r2SCAN+D3(BJ) gives C₈H₄N₂Se₂ (space group P2₁/c, #14) (under 0.5 GPa pressure) (remark: without LO-TO splitting) a highest optical phonon frequency at Γ of 3218 1/cm.
HSE03+SOC gives Au₂InPd₇Sn₂ (space group Cm, #8) (fixed Au₂AgPd₇Sn₂ cell) a density of states within about 0.4 eV of the Fermi energy of 0.341 states/eV per atom.
PET-OMat-S (machine-learned potential) predicts that MoNi₂Ag (space group P4/mmm, #123) has a V/N of 13.7 Å3/atom.
r²SCAN predicts that ordered Ge₀.₉Sn₀.₁ (space group I4̄, #82) ((001) plane strained biaxially by -0.8%) has an a of 9.038 angstrom, a unit-cell edge length c of 5.799 angstrom, a theoretical density of 5.415 g cm⁻³, a mean nearest-neighbour distance of 2.468 angstrom, a shortest center-to-vertex distance in the Ge coordination polyhedron of 2.450 angstrom and a maximum first-shell bond length around germanium of 2.616 angstrom.
r²SCAN predicts that Ba₂VMoO₆ (space group Fm3̄m, #225) (under 10 GPa pressure) has a density of states within about 0.2 eV of the Fermi energy of 0.339 states/eV per atom.
LAK gives a sheet of GaB₃N₂P₂ (-2% in-plane uniaxial strain perpendicular to the shortest lattice vector) (remark: doubtful: the cell may not be fully relaxed) a valence band maximum below the vacuum level of 5.42 eV.
PET-OMat-S (machine-learned potential) gives Ge₃P₄ (space group P4̄3m, #215) a longitudinal acoustic velocity (polycrystalline average) of 5.151 km s⁻¹, a polycrystalline transverse sound velocity of 3.194 km s⁻¹ and a Debye temperature ΘD from the average sound velocity of 381.2 K.
rVV10 predicts that Mn₂FePd₉ (space group P3̄m1, #164) (fixed Mn₂FeNi₉ cell) has a density of states within about 0.4 eV of the Fermi energy of 0.883 states/eV per atom, a DOS spin polarization near EF of 16.76 % and a highest spin moment of any atom of 3.219 Bohr magnetons.